Calculated properties

* Ag_Ru substitutional defect in amorphous Ru50Ta50, mean over sites: PBEsol on r2SCAN geometries (remark: not checked against measurements; a learned potential made the glass; only 1 site gave a value; sites were chosen for an easy hop of the host's atom) E_bind to an adjacent Ru vacancy (> 0 for attraction) 0.19 eV, jump barrier into an adjacent ruthenium vacancy 0.65 eV